{"compound": "YInGaN₃", "space_group": "C2/m", "system": "at 6 GPa", "method": "GGA-PBE", "electron effective mass m* [mₑ]": 0.13}
{"compound": "Ge₄SSe₂Te", "space_group": "Pm", "system": "+2.25% equibiaxial strain in (001)", "method": "GW (G₀W₀@PBE)", "calculated bandgap [eV]": 1.17}
{"compound": "BiSbS₃", "space_group": "C2", "method": "HSE06@PBE", "calculated bandgap [eV]": 1.34}
{"compound": "GaAl₂As₃", "space_group": "Imm2", "system": "at 3 GPa", "method": "GLLB-SC", "remark": "doubtful", "electron effective mass m* [mₑ]": 0.33}